DFT results

clean W(110), surface W atom (bonded to H and 10 W; level with the adsorbate-free surface's top heavy atom; one of 3 alike) beside reacted SiH2(NEt2)2 (split into C8H21N2Si (on W) and H (on W)), surface concentration Γ = 0.67 nm⁻²; PBEsol ΔSCF on r2SCAN+rVV10 geometries (remark: its lab check passed, but had no case like this; other products may be lower); binding energy of the W 4f7/2 photoemission line (zero at the Fermi level, calibrated using one measured line): 31.22 eV; W 4f7/2 binding energy shift relative to the substrate peak: -0.18 eV